First-principles data

According to r²SCAN ΔSCF on r²SCAN+rVV10 geometries, a surface Ti atom (bonded to H and 5 N, and to B of the adsorbate; 0.1 Å below the adsorbate-free surface's top heavy atom; one of 2 alike) beside intact adsorbed BH3 on bare TiN(100) (coverage 0.86 per nm²) (remark: its lab check passed, but had no case like this; its calibration, in a metal, may not carry over) has a core-level Ti 2p3/2 binding energy (from the Fermi level, calibrated to one measured line) of 454.83 eV.

According to r²SCAN ΔSCF on r²SCAN+rVV10 geometries, a surface Ti atom (bonded to 5 O, and to N of the adsorbate; 0.7 Å below the adsorbate-free surface's top heavy atom) beside intact adsorbed pyridine on clean (101) face of TiO2 in the anatase structure (surface coverage 0.86 nm⁻²) (remark: its calibration, in a metal, may not carry over; less sure for a transition metal in a compound) has a core-level Ti 2p3/2 binding energy (from the vacuum level of the adsorbate-free surface, calibrated to one measured line) of 463.39 eV.